compound & space group & method & result \\
\hline
KAg2AsO4 & I-42m & r2SCAN meta-GGA & K 3p orbital occupancy per atom 6.0; mean energy of the filled potassium 3p states measured from the valence band edge -13.01 eV; Ag 4d orbital occupancy per atom 9.9; mean energy of the filled silver 4d states measured from the valence band edge -2.33 eV; As 4s orbital occupancy per atom 0.5; mean energy of the filled arsenic 4s states measured from the valence band edge -9.54 eV \\
Ba3Pt7Cu2 & R-3m & r2SCAN meta-GGA & Ba 5p orbital occupancy per atom 6.0; Ba 5p-band center vs. EF (occupied states) -13.28 eV; Pt 5d orbital occupancy per atom 9.2; Pt 5d-band center vs. EF (occupied states) -2.92 eV; Cu 3d orbital occupancy per atom 9.8; Cu 3d-band center vs. EF (occupied states) -2.48 eV \\
In7Bi & Fm-3m & r2SCAN meta-GGA & In 5s orbital occupancy per atom 1.4; In 5s-band center vs. EF (occupied states) -4.43 eV; In 5p orbital occupancy per atom 1.6; In 5p-band center vs. EF (occupied states) -3.63 eV; Bi 6s orbital occupancy per atom 1.8; Bi 6s-band center vs. EF (occupied states) -10.67 eV \\
CuPd2S4 & Fd-3m & r2SCAN meta-GGA & Cu 3d orbital occupancy per atom 9.6; Cu 3d-band center vs. EF (occupied states) -2.91 eV; Pd 4d orbital occupancy per atom 8.6; Pd 4d-band center vs. EF (occupied states) -4.35 eV; S 3p orbital occupancy per atom 4.5; S 3p-band center vs. EF (occupied states) -4.21 eV \\